Task: estimate the ωB97M-V/SMD//B3LYP-D4 result for aqueous-phase Si–H bond breaking induced by OH⁻ in the Si(GeH<sub>3</sub>)<sub>2</sub>F–H cluster representing SiGe (associative pathway, 3 additional explicit waters, etchant concentration 1 mol/L) (remark: this method missed its lab check).
Answer: gas-phase electronic part of the Gibbs energy barrier at 25 °C 78.9 kJ/mol, continuum solvation part of the Gibbs energy barrier at 25 °C -2.0 kJ/mol, zero-point part of the Gibbs energy barrier at 25 °C -14.5 kJ/mol, thermal enthalpy part of the Gibbs energy barrier at 25 °C -2.2 kJ/mol and entropic (-TΔS) part of the Gibbs energy barrier at 25 °C 2.8 kJ/mol

Q: What does ωB97M-V/SMD//B3LYP-D4 give for the reaction in which H<sub>2</sub>O<sub>2</sub> oxidizes the Si-Si bond of the silicon model cluster SiH<sub>2</sub>(OH)-Si(OH)<sub>3</sub> in water (3 more waters included explicitly, 1 mol dm⁻³ etchant, oxidation proceeds stepwise) (remark: this method missed its lab check)?
A: The gas-phase electronic part of the Gibbs energy barrier at 25 °C is -37.1 kJ/mol, the continuum solvation part of the Gibbs energy barrier at 25 °C is 58.9 kJ/mol, the zero-point part of the Gibbs energy barrier at 25 °C is 5.8 kJ/mol, the thermal enthalpy part of the Gibbs energy barrier at 25 °C is -5.4 kJ/mol and the entropic (-TΔS) part of the Gibbs energy barrier at 25 °C is 64.1 kJ/mol.

Q: What does ωB97M-V/SMD//B3LYP-D4 give for the aqueous oxidation of the Si-H bond of SiH(GeH3)2-H (a cluster model of SiGe) by HO2⁻ (3 further explicit waters, etchant at 1 mol/L, multistep oxidation) (remark: this method missed its lab check)?
A: The gas-phase electronic part of the Gibbs energy barrier at 25 °C is -50.0 kJ/mol, the continuum solvation part of the Gibbs energy barrier at 25 °C is 84.8 kJ/mol, the zero-point part of the Gibbs energy barrier at 25 °C is 1.3 kJ/mol, the thermal enthalpy part of the Gibbs energy barrier at 25 °C is 1.1 kJ/mol and the entropic (-TΔS) part of the Gibbs energy barrier at 25 °C is 51.0 kJ/mol.

Task: estimate the ωB97M-V/SMD//B3LYP-D4 result for the aqueous cleavage of the Al-F bond of AlF2(H2O)3-F by F⁻ (with 3 extra explicit water molecules and 1 M etchant, route where the new group first attaches to the metal) (remark: this method missed its lab check; ωB97M-V's barriers on metals are below measured ones).
Answer: gas-phase electronic part of the Gibbs energy barrier at 25 °C 110.7 kJ/mol, continuum solvation part of the Gibbs energy barrier at 25 °C -64.4 kJ/mol, zero-point part of the Gibbs energy barrier at 25 °C -3.2 kJ/mol, thermal enthalpy part of the Gibbs energy barrier at 25 °C -2.3 kJ/mol and entropic (-TΔS) part of the Gibbs energy barrier at 25 °C 4.9 kJ/mol

Task: estimate the ωB97M-V/SMD//B3LYP-D4 result for the wet-etch step in which aqueous OH⁻ cleaves the SiC or SiCO model cluster Si(OH)<sub>3</sub>-C(SiH<sub>3</sub>)<sub>3</sub> at the Si-C bond (associative pathway, 3 additional explicit waters, etchant concentration 1 mol/L) (remark: this method missed its lab check).
Answer: gas-phase electronic part of the Gibbs energy barrier at 25 °C 42.1 kJ/mol, continuum solvation part of the Gibbs energy barrier at 25 °C 20.9 kJ/mol, zero-point part of the Gibbs energy barrier at 25 °C 0.1 kJ/mol, thermal enthalpy part of the Gibbs energy barrier at 25 °C -0.6 kJ/mol and entropic (-TΔS) part of the Gibbs energy barrier at 25 °C 0.9 kJ/mol

Q: What does ωB97M-V/SMD//B3LYP-D4 give for the aqueous oxidation of the Ge-Si bond of GeH2(SiH3)-SiH3 (a cluster model of SiGe) by HO2⁻ (6 further explicit waters, etchant at 1 mol/L, multistep oxidation) (remark: this method missed its lab check; ωB97M-V's barriers for Ge and SiGe are far above those from measured etch rates)?
A: The gas-phase electronic part of the Gibbs energy barrier at 25 °C is -76.3 kJ/mol, the continuum solvation part of the Gibbs energy barrier at 25 °C is 76.1 kJ/mol, the zero-point part of the Gibbs energy barrier at 25 °C is 4.5 kJ/mol, the thermal enthalpy part of the Gibbs energy barrier at 25 °C is 3.1 kJ/mol and the entropic (-TΔS) part of the Gibbs energy barrier at 25 °C is 44.9 kJ/mol.

Task: estimate the ωB97M-V/SMD//B3LYP-D4 result for the aqueous oxidation of the Si-Si bond of Si(SiH3)F2-SiH3 (a cluster model of silicon) by ClO⁻ (3 further explicit waters, etchant at 1 mol/L, multistep oxidation) (remark: this method missed its lab check; rough, as its top isn't a saddle).
Answer: gas-phase electronic part of the Gibbs energy barrier at 25 °C 67.3 kJ/mol, continuum solvation part of the Gibbs energy barrier at 25 °C -17.5 kJ/mol, zero-point part of the Gibbs energy barrier at 25 °C -4.4 kJ/mol, thermal enthalpy part of the Gibbs energy barrier at 25 °C 0.7 kJ/mol and entropic (-TΔS) part of the Gibbs energy barrier at 25 °C -2.0 kJ/mol

Task: estimate the ωB97M-V/SMD//B3LYP-D4 result for HF<sub>2</sub>⁻-mediated Hf–O bond cleavage in the Hf(OH)<sub>3</sub>-OSi(OH)<sub>3</sub> cluster model of hafnium silicate in aqueous solution (with 3 extra explicit water molecules and 1 M etchant, route where the new group first attaches to the metal) (remark: this method missed its lab check; rough, as its top isn't a saddle; the metal has fewer neighbors than in many solids, so may react far more easily than its film; the metal may hold too few waters; ωB97M-V's barriers on metals are below measured ones; forms with a further bridge, which can be much lower, were left out).
Answer: gas-phase electronic part of the Gibbs energy barrier at 25 °C 75.1 kJ/mol, continuum solvation part of the Gibbs energy barrier at 25 °C -4.9 kJ/mol, zero-point part of the Gibbs energy barrier at 25 °C -6.6 kJ/mol, thermal enthalpy part of the Gibbs energy barrier at 25 °C 0.3 kJ/mol and entropic (-TΔS) part of the Gibbs energy barrier at 25 °C -2.5 kJ/mol

Q: What does ωB97M-V/SMD//B3LYP-D4 give for the aqueous cleavage of the Si-O bond of Si(OH)-O at a corner of the cage Si4O6, whose other corners bear H (a cluster model of SiO2) by HF with H3O⁺ (associative mechanism, 3 additional explicit waters, preformed etchant complex at 1 mol/L) (remark: this method missed its lab check)?
A: The gas-phase electronic part of the Gibbs energy barrier at 25 °C is 4.5 kJ/mol, the continuum solvation part of the Gibbs energy barrier at 25 °C is -23.4 kJ/mol, the zero-point part of the Gibbs energy barrier at 25 °C is 10.6 kJ/mol, the thermal enthalpy part of the Gibbs energy barrier at 25 °C is -0.9 kJ/mol and the entropic (-TΔS) part of the Gibbs energy barrier at 25 °C is 57.7 kJ/mol.

Q: What does ωB97M-V/SMD//B3LYP-D4 give for the cleavage of the Si–O bond by H<sub>3</sub>PO<sub>4</sub> in water for the Si(OSiH<sub>3</sub>)<sub>2</sub>(OH)-OSiH<sub>3</sub> cluster model of SiO<sub>2</sub> (associative pathway, 3 additional explicit waters, etchant concentration 1 mol/L) (remark: this method missed its lab check)?
A: The gas-phase electronic part of the Gibbs energy barrier at 25 °C is -28.7 kJ/mol, the continuum solvation part of the Gibbs energy barrier at 25 °C is 21.8 kJ/mol, the zero-point part of the Gibbs energy barrier at 25 °C is 14.6 kJ/mol, the thermal enthalpy part of the Gibbs energy barrier at 25 °C is -5.7 kJ/mol and the entropic (-TΔS) part of the Gibbs energy barrier at 25 °C is 72.6 kJ/mol.

Q: What does ωB97M-V/SMD//B3LYP-D4 give for cleavage of the Si–O bond in Si(CH<sub>3</sub>)(OH)<sub>2</sub>-OSiH<sub>3</sub>, a molecular model of low-k organosilicate glass, by aqueous HF + H<sub>3</sub>O⁺ (associative mechanism, 3 additional explicit waters, preformed etchant complex at 1 mol/L) (remark: this method missed its lab check)?
A: The gas-phase electronic part of the Gibbs energy barrier at 25 °C is -72.9 kJ/mol, the continuum solvation part of the Gibbs energy barrier at 25 °C is 73.3 kJ/mol, the zero-point part of the Gibbs energy barrier at 25 °C is 7.4 kJ/mol, the thermal enthalpy part of the Gibbs energy barrier at 25 °C is -0.7 kJ/mol and the entropic (-TΔS) part of the Gibbs energy barrier at 25 °C is 55.9 kJ/mol.

Task: estimate the ωB97M-V/SMD//B3LYP-D4 result for Ge-O scission by HF (aqueous, Ge cluster model GeH<sub>2</sub>(GeH<sub>3</sub>)-OH) (associative pathway, 3 additional explicit waters, etchant concentration 1 mol/L) (remark: this method missed its lab check).
Answer: gas-phase electronic part of the Gibbs energy barrier at 25 °C 34.7 kJ/mol, continuum solvation part of the Gibbs energy barrier at 25 °C -23.2 kJ/mol, zero-point part of the Gibbs energy barrier at 25 °C 1.7 kJ/mol, thermal enthalpy part of the Gibbs energy barrier at 25 °C -2.1 kJ/mol and entropic (-TΔS) part of the Gibbs energy barrier at 25 °C 54.5 kJ/mol

Task: estimate the ωB97M-V/SMD//B3LYP-D4 result for the Si-O bond-breaking step in the aqueous etch of Si(CH<sub>3</sub>)(OH)<sub>2</sub>-OSiH<sub>3</sub> (cluster model of an organosilicate low-k dielectric) by water aided by ethylenediamine (associative pathway, 3 additional explicit waters, etchant concentration 1 mol/L) (remark: this method missed its lab check).
Answer: gas-phase electronic part of the Gibbs energy barrier at 25 °C -0.4 kJ/mol, continuum solvation part of the Gibbs energy barrier at 25 °C -10.6 kJ/mol, zero-point part of the Gibbs energy barrier at 25 °C 14.2 kJ/mol, thermal enthalpy part of the Gibbs energy barrier at 25 °C -3.4 kJ/mol and entropic (-TΔS) part of the Gibbs energy barrier at 25 °C 61.3 kJ/mol

Q: What does ωB97M-V/SMD//B3LYP-D4 give for hydrolysis of the Si–N bond in the silicon nitride cluster model Si(NH2)3-NHSi(OH)3 by water in aqueous solution (+3 explicit H2O, pure H2O, associative) (remark: this method missed its lab check; probably overstates the barrier, as another protonated group would leave first; ωB97M-V's Si-N barriers are far below those from measured etch rates)?
A: The gas-phase electronic part of the Gibbs energy barrier at 25 °C is 67.9 kJ/mol, the continuum solvation part of the Gibbs energy barrier at 25 °C is 2.7 kJ/mol, the zero-point part of the Gibbs energy barrier at 25 °C is -11.4 kJ/mol, the thermal enthalpy part of the Gibbs energy barrier at 25 °C is -6.5 kJ/mol and the entropic (-TΔS) part of the Gibbs energy barrier at 25 °C is 12.8 kJ/mol.

Task: estimate the ωB97M-V/SMD//B3LYP-D4 result for the aqueous cleavage of the Si-O bond of Si(CH2NH2)(OH)2-OSiH3 (a cluster model of a low-k film or a silane's monolayer) by F⁻ (associative pathway, 3 additional explicit waters, etchant concentration 1 mol/L) (remark: this method missed its lab check).
Answer: gas-phase electronic part of the Gibbs energy barrier at 25 °C 16.7 kJ/mol, continuum solvation part of the Gibbs energy barrier at 25 °C 38.0 kJ/mol, zero-point part of the Gibbs energy barrier at 25 °C -9.9 kJ/mol, thermal enthalpy part of the Gibbs energy barrier at 25 °C 1.6 kJ/mol and entropic (-TΔS) part of the Gibbs energy barrier at 25 °C -3.7 kJ/mol

Task: estimate the ωB97M-V/SMD//B3LYP-D4 result for the cleavage of the Al–O bond by H<sub>2</sub>SO<sub>4</sub> in water for the Al(OH)<sub>2</sub>(H<sub>2</sub>O)-OAl(OH)<sub>2</sub>(H<sub>2</sub>O) cluster model of Al<sub>2</sub>O<sub>3</sub> (microsolvated by 3 additional H2O, c(preassociated etchant) = 1 mol/L, entering ligand first adds to the metal center) (remark: this method missed its lab check; the metal has fewer neighbors than in many solids, so may react far more easily than its film; the metal may hold too few waters; ωB97M-V's barriers on metals are below measured ones; forms with a further bridge, which can be much lower, were left out).
Answer: gas-phase electronic part of the Gibbs energy barrier at 25 °C 49.5 kJ/mol, continuum solvation part of the Gibbs energy barrier at 25 °C 19.4 kJ/mol, zero-point part of the Gibbs energy barrier at 25 °C -6.5 kJ/mol, thermal enthalpy part of the Gibbs energy barrier at 25 °C -5.2 kJ/mol and entropic (-TΔS) part of the Gibbs energy barrier at 25 °C 11.8 kJ/mol

Task: estimate the ωB97M-V/SMD//B3LYP-D4 result for the H<sub>3</sub>PO<sub>4</sub>-assisted hydrolysis of the Si–F bond in Si(OH)<sub>3</sub>-F in aqueous solution (associative pathway, 3 additional explicit waters, etchant concentration 1 mol/L) (remark: this method missed its lab check).
Answer: gas-phase electronic part of the Gibbs energy barrier at 25 °C -14.9 kJ/mol, continuum solvation part of the Gibbs energy barrier at 25 °C 26.0 kJ/mol, zero-point part of the Gibbs energy barrier at 25 °C 7.3 kJ/mol, thermal enthalpy part of the Gibbs energy barrier at 25 °C -4.8 kJ/mol and entropic (-TΔS) part of the Gibbs energy barrier at 25 °C 62.7 kJ/mol

Q: What does ωB97M-V/SMD//B3LYP-D4 give for H<sub>2</sub>SO<sub>4</sub>-assisted hydrolysis of the Si–N bond in the silicon nitride cluster model Si(NHSiH<sub>3</sub>)<sub>2</sub>(OH)-NHSiH<sub>3</sub> in aqueous solution (associative mechanism, 3 additional explicit waters, preformed etchant complex at 1 mol/L) (remark: this method missed its lab check; ωB97M-V's Si-N barriers are far below those from measured etch rates)?
A: The gas-phase electronic part of the Gibbs energy barrier at 25 °C is -54.1 kJ/mol, the continuum solvation part of the Gibbs energy barrier at 25 °C is 19.5 kJ/mol, the zero-point part of the Gibbs energy barrier at 25 °C is 7.4 kJ/mol, the thermal enthalpy part of the Gibbs energy barrier at 25 °C is -1.5 kJ/mol and the entropic (-TΔS) part of the Gibbs energy barrier at 25 °C is 60.6 kJ/mol.

Task: estimate the ωB97M-V/SMD//B3LYP-D4 result for the reaction of the HF<sub>2</sub>⁻ anion with Si(NH<sub>2</sub>)<sub>3</sub>–N(CH<sub>3</sub>)SiH<sub>3</sub> (model compound for SiCN) that cleaves the Si–N linkage in water (associative pathway, 3 additional explicit waters, etchant concentration 1 mol/L) (remark: this method missed its lab check; probably overstates the barrier, as another protonated group would leave first; ωB97M-V's Si-N barriers are far below those from measured etch rates).
Answer: gas-phase electronic part of the Gibbs energy barrier at 25 °C 85.4 kJ/mol, continuum solvation part of the Gibbs energy barrier at 25 °C -22.1 kJ/mol, zero-point part of the Gibbs energy barrier at 25 °C -4.0 kJ/mol, thermal enthalpy part of the Gibbs energy barrier at 25 °C -0.8 kJ/mol and entropic (-TΔS) part of the Gibbs energy barrier at 25 °C 4.0 kJ/mol

Task: estimate the ωB97M-V/SMD//B3LYP-D4 result for the Mo-O hydrolysis step in acidic wet etching of MoO<sub>3</sub> (modeled by the MoO<sub>2</sub>(OH)-OMoO<sub>2</sub>OH cluster) with aqueous H<sub>3</sub>O⁺ (hydrolytic pathway, 1 M etchant, 3 added explicit waters) (remark: this method missed its lab check; rough, as its top isn't a saddle; probably too high, as the hydronium must stay beside the bond; the metal has fewer neighbors than in many solids, so may react far more easily than its film; the metal may hold too few waters; ωB97M-V's barriers on metals are below measured ones; forms with a further bridge, which can be much lower, were left out).
Answer: gas-phase electronic part of the Gibbs energy barrier at 25 °C 40.1 kJ/mol, continuum solvation part of the Gibbs energy barrier at 25 °C -54.7 kJ/mol, zero-point part of the Gibbs energy barrier at 25 °C 11.5 kJ/mol, thermal enthalpy part of the Gibbs energy barrier at 25 °C -6.5 kJ/mol and entropic (-TΔS) part of the Gibbs energy barrier at 25 °C 69.3 kJ/mol

Q: What does ωB97M-V/SMD//B3LYP-D4 give for aqueous-phase Si–N bond scission by F⁻/NH<sub>4</sub>⁺ in the SiN_x model cluster Si(NH<sub>2</sub>)<sub>3</sub>-NH<sub>2</sub> (associative mechanism, 3 additional explicit waters, preformed etchant complex at 1 mol/L) (remark: this method missed its lab check; ωB97M-V's Si-N barriers are far below those from measured etch rates)?
A: The gas-phase electronic part of the Gibbs energy barrier at 25 °C is -31.4 kJ/mol, the continuum solvation part of the Gibbs energy barrier at 25 °C is 16.2 kJ/mol, the zero-point part of the Gibbs energy barrier at 25 °C is 7.0 kJ/mol, the thermal enthalpy part of the Gibbs energy barrier at 25 °C is 2.2 kJ/mol and the entropic (-TΔS) part of the Gibbs energy barrier at 25 °C is 44.3 kJ/mol.

Task: estimate the ωB97M-V/SMD//B3LYP-D4 result for the aqueous oxidation of the Si-Si bond of Si(OH)-Si under the dimer of a nine-atom cage cut from Si(100) and capped with H (a cluster model of silicon) by H2O2 (3 further explicit waters, etchant at 1 mol/L, multistep oxidation) (remark: this method missed its lab check).
Answer: gas-phase electronic part of the Gibbs energy barrier at 25 °C 3.1 kJ/mol, continuum solvation part of the Gibbs energy barrier at 25 °C 29.5 kJ/mol, zero-point part of the Gibbs energy barrier at 25 °C -0.6 kJ/mol, thermal enthalpy part of the Gibbs energy barrier at 25 °C -3.5 kJ/mol and entropic (-TΔS) part of the Gibbs energy barrier at 25 °C 61.6 kJ/mol

Q: What does ωB97M-V/SMD//B3LYP-D4 give for the aqueous oxidation of the Ge-H bond of GeH(GeH3)F-H (a cluster model of germanium) by peracetic acid (3 further explicit waters, etchant at 1 mol/L, multistep oxidation) (remark: this method missed its lab check; B3LYP-D4 and ωB97M-V disagree, so the saddle may be misplaced; probably too high, as this functional overestimates saddles with a long O-O bond; ωB97M-V's barriers for Ge and SiGe are far above those from measured etch rates)?
A: The gas-phase electronic part of the Gibbs energy barrier at 25 °C is 75.9 kJ/mol, the continuum solvation part of the Gibbs energy barrier at 25 °C is 8.8 kJ/mol, the zero-point part of the Gibbs energy barrier at 25 °C is -1.9 kJ/mol, the thermal enthalpy part of the Gibbs energy barrier at 25 °C is 2.4 kJ/mol and the entropic (-TΔS) part of the Gibbs energy barrier at 25 °C is 48.2 kJ/mol.

Q: What does ωB97M-V/SMD//B3LYP-D4 give for the wet-chemical oxidation of the Si-H bond in a Si(SiH<sub>3</sub>)<sub>2</sub>F-H cluster representing silicon by aqueous HO<sub>2</sub>⁻ (3 more waters included explicitly, 1 mol dm⁻³ etchant, oxidation proceeds stepwise) (remark: this method missed its lab check; probably too high, as this functional overestimates saddles with a long O-O bond)?
A: The gas-phase electronic part of the Gibbs energy barrier at 25 °C is 70.4 kJ/mol, the continuum solvation part of the Gibbs energy barrier at 25 °C is 7.6 kJ/mol, the zero-point part of the Gibbs energy barrier at 25 °C is -9.2 kJ/mol, the thermal enthalpy part of the Gibbs energy barrier at 25 °C is -0.1 kJ/mol and the entropic (-TΔS) part of the Gibbs energy barrier at 25 °C is 0.0 kJ/mol.

Q: What does ωB97M-V/SMD//B3LYP-D4 give for the aqueous cleavage of the Ga-O bond of [Ga(OH)3-OSi(OH)3]⁻ (a cluster model of a silicate of Ga) by acid hydrolysis with H3O⁺ (hydrolytic pathway, 1 M etchant, 3 added explicit waters) (remark: this method missed its lab check; the metal has fewer neighbors than in many solids, so may react far more easily than its film; the metal may hold too few waters; ωB97M-V's barriers on metals are below measured ones; forms with a further bridge, which can be much lower, were left out)?
A: The gas-phase electronic part of the Gibbs energy barrier at 25 °C is 67.0 kJ/mol, the continuum solvation part of the Gibbs energy barrier at 25 °C is -28.9 kJ/mol, the zero-point part of the Gibbs energy barrier at 25 °C is -5.0 kJ/mol, the thermal enthalpy part of the Gibbs energy barrier at 25 °C is -0.5 kJ/mol and the entropic (-TΔS) part of the Gibbs energy barrier at 25 °C is 0.1 kJ/mol.

Q: What does ωB97M-V/SMD//B3LYP-D4 give for the aqueous oxidation of the Si-Ge bond of Si(SiH3)2(OH)-GeH3 (a cluster model of SiGe) by peracetic acid (3 further explicit waters, etchant at 1 mol/L, multistep oxidation) (remark: this method missed its lab check; ωB97M-V's barriers for Ge and SiGe are far above those from measured etch rates)?
A: The gas-phase electronic part of the Gibbs energy barrier at 25 °C is 21.6 kJ/mol, the continuum solvation part of the Gibbs energy barrier at 25 °C is 3.3 kJ/mol, the zero-point part of the Gibbs energy barrier at 25 °C is 3.8 kJ/mol, the thermal enthalpy part of the Gibbs energy barrier at 25 °C is -2.5 kJ/mol and the entropic (-TΔS) part of the Gibbs energy barrier at 25 °C is 61.8 kJ/mol.

Task: estimate the ωB97M-V/SMD//B3LYP-D4 result for the reaction of the OH⁻ anion with Sc(OH)<sub>2</sub>(H<sub>2</sub>O)–OSc(OH)<sub>2</sub>(H<sub>2</sub>O) (model compound for Sc<sub>2</sub>O<sub>3</sub>) that cleaves the Sc–O linkage in water (hydrolytic pathway, 1 M etchant, 3 added explicit waters) (remark: this method missed its lab check; the metal has fewer neighbors than in many solids, so may react far more easily than its film; the metal may hold too few waters; ωB97M-V's barriers on metals are below measured ones; forms with a further bridge, which can be much lower, were left out).
Answer: gas-phase electronic part of the Gibbs energy barrier at 25 °C 23.8 kJ/mol, continuum solvation part of the Gibbs energy barrier at 25 °C 20.9 kJ/mol, zero-point part of the Gibbs energy barrier at 25 °C 3.9 kJ/mol, thermal enthalpy part of the Gibbs energy barrier at 25 °C -4.7 kJ/mol and entropic (-TΔS) part of the Gibbs energy barrier at 25 °C 10.5 kJ/mol

Q: What does ωB97M-V/SMD//B3LYP-D4 give for the aqueous cleavage of the Si-H bond of Si(BH3⁻)(SiH3)(OH)-H (a cluster model of silicon with boron) by HF (associative pathway, 3 additional explicit waters, etchant concentration 1 mol/L) (remark: this method missed its lab check)?
A: The gas-phase electronic part of the Gibbs energy barrier at 25 °C is 87.9 kJ/mol, the continuum solvation part of the Gibbs energy barrier at 25 °C is -24.1 kJ/mol, the zero-point part of the Gibbs energy barrier at 25 °C is -3.0 kJ/mol, the thermal enthalpy part of the Gibbs energy barrier at 25 °C is -0.6 kJ/mol and the entropic (-TΔS) part of the Gibbs energy barrier at 25 °C is 49.2 kJ/mol.

Q: What does ωB97M-V/SMD//B3LYP-D4 give for the aqueous cleavage of the Si-N bond of Si(OH)3-NHSiH3 (a cluster model of silicon nitride) by HF2⁻ with NH4⁺ (3 further explicit waters, etchant at 1 mol/L, its parts already together, associative path) (remark: this method missed its lab check; ωB97M-V's Si-N barriers are far below those from measured etch rates)?
A: The gas-phase electronic part of the Gibbs energy barrier at 25 °C is -56.9 kJ/mol, the continuum solvation part of the Gibbs energy barrier at 25 °C is 36.4 kJ/mol, the zero-point part of the Gibbs energy barrier at 25 °C is 12.7 kJ/mol, the thermal enthalpy part of the Gibbs energy barrier at 25 °C is -1.7 kJ/mol and the entropic (-TΔS) part of the Gibbs energy barrier at 25 °C is 57.0 kJ/mol.

Task: estimate the ωB97M-V/SMD//B3LYP-D4 result for the reaction in which aqueous H<sub>2</sub>O<sub>2</sub> oxidizes the germanium–germanium bond of the Ge(SiH<sub>3</sub>)<sub>2</sub>(OH)-GeH<sub>3</sub> cluster model for SiGe (extra explicit H2O: 3, etchant: 1 mol/L, mechanism: one-step oxidation) (remark: this method missed its lab check; B3LYP-D4 and ωB97M-V disagree, so the saddle may be misplaced; probably too high, as this functional overestimates saddles with a long O-O bond; ωB97M-V's barriers for Ge and SiGe are far above those from measured etch rates).
Answer: gas-phase electronic part of the Gibbs energy barrier at 25 °C 40.2 kJ/mol, continuum solvation part of the Gibbs energy barrier at 25 °C 67.2 kJ/mol, zero-point part of the Gibbs energy barrier at 25 °C 0.5 kJ/mol, thermal enthalpy part of the Gibbs energy barrier at 25 °C -1.0 kJ/mol and entropic (-TΔS) part of the Gibbs energy barrier at 25 °C 56.6 kJ/mol

Task: estimate the ωB97M-V/SMD//B3LYP-D4 result for the oxidation of the Si–Si bond in the silicon cluster model Si(SiH<sub>3</sub>)(OH)<sub>2</sub>–SiH<sub>3</sub> by aqueous peracetic acid (3 more waters included explicitly, 1 mol dm⁻³ etchant, oxidation proceeds stepwise) (remark: this method missed its lab check).
Answer: gas-phase electronic part of the Gibbs energy barrier at 25 °C 19.4 kJ/mol, continuum solvation part of the Gibbs energy barrier at 25 °C 0.3 kJ/mol, zero-point part of the Gibbs energy barrier at 25 °C 4.5 kJ/mol, thermal enthalpy part of the Gibbs energy barrier at 25 °C 0.4 kJ/mol and entropic (-TΔS) part of the Gibbs energy barrier at 25 °C 51.6 kJ/mol

Q: What does ωB97M-V/SMD//B3LYP-D4 give for the aqueous cleavage of the Si-Si bond of Si(GeH3)(SiH3)(OH)-SiH3 (a cluster model of SiGe) by OH⁻ (3 further explicit waters, etchant at 1 mol/L, associative path) (remark: this method missed its lab check)?
A: The gas-phase electronic part of the Gibbs energy barrier at 25 °C is 23.2 kJ/mol, the continuum solvation part of the Gibbs energy barrier at 25 °C is 21.7 kJ/mol, the zero-point part of the Gibbs energy barrier at 25 °C is 0.3 kJ/mol, the thermal enthalpy part of the Gibbs energy barrier at 25 °C is -5.3 kJ/mol and the entropic (-TΔS) part of the Gibbs energy barrier at 25 °C is 14.1 kJ/mol.